Simulation summary

- Ag<sub>2</sub>Cu<sub>3</sub>, film, in (101) orientation,, ~8 Å thick, outermost Ag replaced by Ir: HSE12 density of states within about 0.2 eV of the Fermi level 0.368 states/eV per atom
- tetragonal V<sub>2</sub>MnCo<sub>9</sub> in P4/mmm, no. 123: LDA (VWN) density of states within about 0.4 eV of the Fermi level 1.326 states/eV per atom
- trigonal Ga<sub>3</sub>AlNP<sub>3</sub> in P3m1, no. 156, neutral Al on the Ga site (next to 3 N and 1 P), pure-element reservoirs, 32-atom supercell: PBEsol defect formation energy -1.06 eV
- NiAu2Zn3 in P4/mmm: r2SCAN volume 14.3 Å³ per atom
- In2AlPAs2 in P3m1, Zn substituting for Al (next to 1 As and 3 P), 1 in 8: HSE06 calculated widest gap near the Fermi level 1.123 eV, calculated gap between filled and empty levels 0.000 eV
- monoclinic CsRbIn<sub>2</sub>O<sub>2</sub> in Cm, no. 8, (010)-oriented surface, 7.1 Å thin film: TASK (remark: doubtful: the cells may differ in a second way, such as a distortion that only some of them made, so their differences needn't come from the stated change) electron affinity 1.04 eV
- triclinic Pb<sub>2</sub>CdSn<sub>3</sub>S<sub>6</sub> in P-1, no. 2, substitutional Zn on the Cd site, substituted fraction x = 1/4: LDA (remark: doubtful: it includes the strain energy of another functional's geometry) substitution energy 0.08 eV
- orthorhombic MgScTiS<sub>4</sub> in Imma, no. 74: PBEsol bulk modulus 74 GPa
- hexagonal WSSe in P-6m2, no. 187, substitutional Fe on the W site (next to 6 S), substituted fraction x = 1/8: r2SCAN calculated gap between filled and empty levels 0.000 eV
- tetragonal Mg<sub>5</sub>STe<sub>4</sub> in I-4m2, no. 119: PBEsol calculated band gap 2.13 eV
- monoclinic nickel metavanadate in C2/c, no. 15, (001)-oriented surface, 8.0 Å thin film: mBEEF net moment 0.22 μB per atom
- trigonal Ba<sub>2</sub>Rh in P-3m1, no. 164: r2SCAN+SOC (remark: doubtful) density of states within about 0.2 eV of the Fermi level 0.612 states/eV per atom
- tetragonal NaTlO<sub>2</sub> in I4<sub>1</sub>/amd, no. 141, (001)-oriented surface, 9.4 Å thin film: r2SCAN mean distance to the nearest neighbour 2.263 Å, distance between the film's outermost nuclei 7.187 Å, shortest distance between two atoms 2.153 Å
- monoclinic In<sub>2</sub>GaTeSe<sub>2</sub> in Cm, no. 8: LDA hole mass (harmonic mean over directions) 0.132 m_e
- monoclinic Mg<sub>2</sub>Cd<sub>4</sub>Se<sub>2</sub>S<sub>3</sub>Te in Cm, no. 8: HSE06 energy of formation -0.92 eV per atom
- Cs2OsO2F4 in C2/m, (010) surface, 12.6 Å film: HSE06 ionization potential 6.10 eV